BaSr₂PbSb₂O in I4mm / SevenNet-0 (machine-learned potential) (remark: doubtful: the cell and its end members may not have kept one structure) / E_mix (ref. BaSr₃Sb₂O and BaPb₃Sb₂O, both I4mm): -54.18 meV atom⁻¹